Compound; Space group; Method; Result; expt.
MnV2O7; R-3m, no. 166; r2SCAN+U; mass density 2.63 g/cc; -
Li3BiF6; P-1, no. 2; DFT-r2SCAN; "mass density 5.54 g/cc; E_hull (compound itself excluded from the hull) 54 meV per atom; cohesive energy of the solid 4.12 eV/atom"; -
Ni3O4; Cmmm; r2SCAN+U+rVV10; "mass density 5.81 g/cc; E_hull (compound itself excluded from the hull) 19 meV per atom"; -
AuIrS2; P2/c, no. 13; vdW-DF3-opt2; "mass density 9.98 g/cc; E_hull (compound itself excluded from the hull) 198 meV per atom; N(E_F) 0.14 per eV per atom"; -
BaMn2Sb2; I4/mmm, no. 139; DFT-r2SCAN; "mass density 5.79 g/cc; cohesive energy of the solid 3.47 eV/atom"; -
rock-salt VC; -; DFT-PBE; "mass density 5.83 g/cc; E_hull (compound itself excluded from the hull) 86 meV per atom; cohesive energy of the solid 7.06 eV/atom; N(E_F) 0.57 per eV per atom"; density = 5.8 g/cm³ (given as specific gravity), cohesive energy = 7.315 eV per atom (NaCl type)
KNiH3; Pm-3m, no. 221; DFT-PBE; "mass density 3.46 g/cc; E_hull (compound itself excluded from the hull) 182 meV per atom; cohesive energy of the solid 2.49 eV/atom; N(E_F) 0.22 per eV per atom"; -
NaFeF4; Fdd2, no. 43; r2SCAN+U; mass density 3.46 g/cc; NaFeF4 (NaNbO2F2 type, P21/c): density = 3.28 g/cm³ (single crystal, measured density)
PdSO4; Im-3m, no. 229; DFT-r2SCAN; "mass density 2.73 g/cc; cohesive energy of the solid 4.05 eV/atom"; -
RbNaO; P4/nmm, no. 129; rev-vdW-DF2; "mass density 3.82 g/cc; E_hull (compound itself excluded from the hull) -7 meV per atom"; -
ordered CaIrAs0.5P0.5; P2_1, no. 4; DFT-r2SCAN; "mass density 7.64 g/cc; E_hull (compound itself excluded from the hull) 13 meV per atom; cohesive energy of the solid 5.11 eV/atom; N(E_F) 0.20 per eV per atom"; -
CoIn3; P42/mnm; DFT-r2SCAN; "mass density 8.17 g/cc; cohesive energy of the solid 2.99 eV/atom; N(E_F) 0.23 per eV per atom"; -
Fe7B3; P6_3mc, no. 186; DFT-PBE; "mass density 7.48 g/cc; E_hull (compound itself excluded from the hull) 42 meV per atom; cohesive energy of the solid 5.55 eV/atom; N(E_F) 0.75 per eV per atom"; -
Ba2CoGeO6; P2_1, no. 4; r2SCAN+U; mass density 4.91 g/cc; -
CoBO3; P2_1/c, no. 14; DFT-r2SCAN; "mass density 5.10 g/cc; E_hull (compound itself excluded from the hull) 62 meV per atom; cohesive energy of the solid 5.76 eV/atom"; -
TbMg6Ru; P4/mmm, no. 123; DFT-r2SCAN; "mass density 3.90 g/cc; E_hull (compound itself excluded from the hull) 34 meV per atom; N(E_F) 0.36 per eV per atom"; -